Simulation summary

r2SCAN, against HSE06's band edges gives Pt_Ga in β-gallium(III) oxide a donor level below the CBM of 1.24 eV and an energy separation between the deepest defect level and the nearest band edge of 1.24 eV.
r2SCAN, against HSE06's band edges gives Cu_Y in M'-type yttrium tantalate a donor level below the CBM of 4.94 eV, an acceptor level above the VBM of 1.49 eV, an energy separation between the deepest defect level and the nearest band edge of 2.01 eV, a defect PL peak position of 2.93 eV and a classical barrier for nonradiative carrier capture of 2.91 eV.
r2SCAN, against HSE06's band edges gives Zn on Al's site in Ag2Al2SeS3 in C2 a donor level below the CBM of 2.63 eV, an acceptor level above the VBM of 0.28 eV and an energy separation between the deepest defect level and the nearest band edge of 0.28 eV.
r2SCAN, against HSE06's band edges predicts that P_N in sinoite (disilicon dinitride oxide) has a donor level below the CBM of 5.69 eV, an acceptor level above the VBM of 5.79 eV and an energy separation between the deepest defect level and the nearest band edge of 0.92 eV.